First-principles data

[r²SCAN] orthorhombic RaPdO₂ (space group No. 63), neutral vacant O site, 32-atom cell: mean outward displacement of first-shell atoms from the defect site = -0.068 Å, greatest distance moved by any host atom = 0.274 Å